Calculated properties

r²SCAN run on PdAu₂Al₆ (Immm) (remark: metallic, and in good metals electrons carry most of the heat) finished: bulk-to-shear modulus ratio = 2.82, longitudinal speed of sound = 5.04 km s⁻¹, shear-wave speed cs = 2.47 km s⁻¹, average elastic wave velocity vm = 2.78 km s⁻¹, Debye temperature (ΘD) = 317 K, κL,min = 0.81 W m-1 K-1
r²SCAN run on NbRhIr4 (Cmmm) (remark: metallic, and in good metals electrons carry most of the heat) finished: bulk-to-shear modulus ratio = 1.69, longitudinal speed of sound = 5.68 km s⁻¹, shear-wave speed cs = 3.27 km s⁻¹, average elastic wave velocity vm = 3.63 km s⁻¹, Debye temperature (ΘD) = 442 K, κL,min = 1.1 W m-1 K-1
r²SCAN run on Mg₃Ga₆Al (Immm) (remark: metallic, and in good metals electrons carry most of the heat) finished: bulk-to-shear modulus ratio = 4.21, longitudinal speed of sound = 4.03 km s⁻¹, shear-wave speed cs = 1.71 km s⁻¹, average elastic wave velocity vm = 1.94 km s⁻¹, Debye temperature (ΘD) = 218 K, κL,min = 0.59 W m-1 K-1
r²SCAN run on Sr₃Ga₄ (Immm) (remark: metallic, and in good metals electrons carry most of the heat) finished: bulk-to-shear modulus ratio = 1.56, longitudinal speed of sound = 3.93 km s⁻¹, shear-wave speed cs = 2.31 km s⁻¹, average elastic wave velocity vm = 2.56 km s⁻¹, Debye temperature (ΘD) = 248 K, κL,min = 0.51 W m-1 K-1